Crystal, System, Method, Remark, Result
the gas-phase protolysis Ru(C2H5)Cp(CO)2 + CH3SH → Ru(C2H5)(CH3S)(CO)2 + CpH, -, transition-state theory with Eckart tunneling on ωB97M-V//ωB97X-D3(BJ), "this method missed its lab check on rates; part of the path wasn't followed, so the barrier may be higher", log10 of the ratio of reaction rate to collision rate at 100 °C in the high-pressure limit -23.4; log10 of the ratio of reaction rate to collision rate at 200 °C in the high-pressure limit -19.7; log10 of the ratio of reaction rate to collision rate at 300 °C in the high-pressure limit -17.3; log10 of the ratio of reaction rate to collision rate at 400 °C in the high-pressure limit -15.5
homogeneous gas reaction in which NiCl2 and SiH(CH3)3 swap ligands to yield NiHCl and SiCl(CH3)3, -, transition-state theory with Eckart tunneling on ωB97M-V//ωB97X-D3(BJ), not checked against measurements, log10 of the ratio of reaction rate to collision rate at 100 °C in the high-pressure limit -9.0; log10 of the ratio of reaction rate to collision rate at 200 °C in the high-pressure limit -8.0; log10 of the ratio of reaction rate to collision rate at 300 °C in the high-pressure limit -7.4; log10 of the ratio of reaction rate to collision rate at 400 °C in the high-pressure limit -6.9
gas-phase reaction Si(CH3)3(N(CH3)2) + SiCl(OSiH3)3 → SiCl(CH3)3 + Si(OSiH3)3(N(CH3)2), second reactant: a molecular model of a chloride; surface modeled: silica, transition-state theory with Eckart tunneling on ωB97M-V//ωB97X-D3(BJ), "not checked against measurements; part of the path wasn't followed, so the barrier may be higher", log10 of the ratio of reaction rate to collision rate at 100 °C in the high-pressure limit -22.1; log10 of the ratio of reaction rate to collision rate at 200 °C in the high-pressure limit -19.4; log10 of the ratio of reaction rate to collision rate at 300 °C in the high-pressure limit -17.5; log10 of the ratio of reaction rate to collision rate at 400 °C in the high-pressure limit -16.2
the gas-phase ligand exchange RhCl3 + SiH2I2 → RhCl2I + SiH2ClI, -, transition-state theory with Eckart tunneling on ωB97M-V//ωB97X-D3(BJ), "not checked against measurements; a ground state's spin is unsure; needs a change of spin, so may be far slower; overstated, as the saddle lies below the reactants", "log10 of the fraction of collisions leading to reaction at 100 °C (singlet path, high-pressure limit) -0.1; log10 of the fraction of collisions leading to reaction at 200 °C (singlet path, high-pressure limit) -0.9; log10 of the fraction of collisions leading to reaction at 300 °C (singlet path, high-pressure limit) -1.7; log10 of the fraction of collisions leading to reaction at 400 °C (singlet path, high-pressure limit) -2.4"
gas-phase ligand exchange NbCp(CO)4 + AlCl3 → NbCl(CO)4 + AlCpCl2, -, transition-state theory with Eckart tunneling on ωB97M-V//ωB97X-D3(BJ), "not checked against measurements; in ωB97M-V at 300 °C it's limited by the products' separation, so only an upper bound; one step's saddle wasn't found in DFT", log10 of the ratio of reaction rate to collision rate at 100 °C in the high-pressure limit -21.2; log10 of the ratio of reaction rate to collision rate at 200 °C in the high-pressure limit -16.5; log10 of the ratio of reaction rate to collision rate at 300 °C in the high-pressure limit -13.5; log10 of the ratio of reaction rate to collision rate at 400 °C in the high-pressure limit -11.4
gas-phase ligand exchange Sc(MeCp)3 + Al(CH3)3 → Sc(MeCp)2(CH3) + Al(MeCp)(CH3)2, -, transition-state theory with Eckart tunneling on ωB97M-V//ωB97X-D3(BJ), "not checked against measurements; overstated, as the saddle lies below the reactants", log10 of the ratio of reaction rate to collision rate at 100 °C in the high-pressure limit -6.7; log10 of the ratio of reaction rate to collision rate at 200 °C in the high-pressure limit -6.6; log10 of the ratio of reaction rate to collision rate at 300 °C in the high-pressure limit -6.5; log10 of the ratio of reaction rate to collision rate at 400 °C in the high-pressure limit -6.4
gas-phase reaction Nb(CH3)3Cl2 + HI → Nb(CH3)2Cl2I + CH4, -, transition-state theory with Eckart tunneling on ωB97M-V//ωB97X-D3(BJ), this method missed its lab check on rates, log10 of the ratio of reaction rate to collision rate at 100 °C in the high-pressure limit -10.6; log10 of the ratio of reaction rate to collision rate at 200 °C in the high-pressure limit -9.2; log10 of the ratio of reaction rate to collision rate at 300 °C in the high-pressure limit -8.3; log10 of the ratio of reaction rate to collision rate at 400 °C in the high-pressure limit -7.7
vapor-phase conversion of Mo(C6H6)(CO)2 into Mo(C2H5)(C6H6)I(CO)2 via CH3CH2I oxidative addition, -, transition-state theory with Eckart tunneling on ωB97M-V//ωB97X-D3(BJ), this method missed its lab check on rates; may be far slower at low pressure; backside and radical paths weren't searched, log10 of the ratio of reaction rate to collision rate at 100 °C in the high-pressure limit -10.2; log10 of the ratio of reaction rate to collision rate at 200 °C in the high-pressure limit -9.4; log10 of the ratio of reaction rate to collision rate at 300 °C in the high-pressure limit -8.8; log10 of the ratio of reaction rate to collision rate at 400 °C in the high-pressure limit -8.3
gas-phase reaction WBr3Cl2 + HCl → WBr2Cl3 + HBr, -, transition-state theory with Eckart tunneling on ωB97M-V//ωB97X-D3(BJ), this method missed its lab check on rates; strong spin-orbit coupling is left out, log10 of the ratio of reaction rate to collision rate at 100 °C in the high-pressure limit -6.9; log10 of the ratio of reaction rate to collision rate at 200 °C in the high-pressure limit -6.4; log10 of the ratio of reaction rate to collision rate at 300 °C in the high-pressure limit -6.1; log10 of the ratio of reaction rate to collision rate at 400 °C in the high-pressure limit -5.8
homogeneous gas reaction in which WH3(O)F and SiH4 swap ligands to yield WH4(O) and SiH3F, -, transition-state theory with Eckart tunneling on ωB97M-V//ωB97X-D3(BJ) (ωB97X-V for some structures), not checked against measurements, log10 of the ratio of reaction rate to collision rate at 100 °C in the high-pressure limit -11.8; log10 of the ratio of reaction rate to collision rate at 200 °C in the high-pressure limit -10.2; log10 of the ratio of reaction rate to collision rate at 300 °C in the high-pressure limit -9.1; log10 of the ratio of reaction rate to collision rate at 400 °C in the high-pressure limit -8.4
homogeneous gas reaction in which PtF6 and SiH2Cl2 swap ligands to yield PtClF5 and SiH2ClF, -, transition-state theory with Eckart tunneling on ωB97M-V//ωB97X-D3(BJ), "not checked against measurements; in ωB97M-V at 300 °C it's limited by collisions, so only an upper bound; a lower saddle may exist; overstated, as the saddle lies below the reactants; strong spin-orbit coupling is left out", log10 of the ratio of reaction rate to collision rate at 100 °C in the high-pressure limit 0.0; log10 of the ratio of reaction rate to collision rate at 200 °C in the high-pressure limit 0.0; log10 of the ratio of reaction rate to collision rate at 300 °C in the high-pressure limit 0.0; log10 of the ratio of reaction rate to collision rate at 400 °C in the high-pressure limit 0.0
gas-phase reaction HfCpCl3 + cyclo[OSiH2OSiH2OSiH2] → Hf(OSiH2OSiH2OSiH2(cyclo[CHCHCHCHCH]))Cl3, second reactant: a molecular model of a siloxane ring of three Si; surface modeled: silica, transition-state theory with Eckart tunneling on ωB97M-V//ωB97X-D3(BJ), "not checked against measurements; another of the model's groups binds in the highest saddle, which may lie too low", log10 of the ratio of reaction rate to collision rate at 100 °C in the high-pressure limit -28.1; log10 of the ratio of reaction rate to collision rate at 200 °C in the high-pressure limit -23.6; log10 of the ratio of reaction rate to collision rate at 300 °C in the high-pressure limit -20.6; log10 of the ratio of reaction rate to collision rate at 400 °C in the high-pressure limit -18.5